We ran HSE06 ΔSCF on r²SCAN geometries on an In atom (with a share of the trapped electrons; neighbours O at 2.21, 2.22, 2.22 and 2.25 Å; H at 1.97 Å; nearest metal In at 2.87 Å; 1.97 Å from the defect) at an O vacancy holding one H (charge -1; as H on metal; the missing O was bonded to 2 In and 1 Zn; nearest metals In at 2.0 Å, In at 2.1 Å, Zn at 2.4 Å, Ga at 2.8 Å and Ga at 2.9 Å) in glassy InGaZnO4 (remark: not checked against measurements; a learned potential made the glass; metals trap two of the electrons, and in HSE06 such forms are almost never as stable as charge +1; without the cell's charged background, about 0.2 eV higher per unit of positive charge) and found that its In 3d binding energy relative to the average for indium in the defect-free film is -0.29 eV.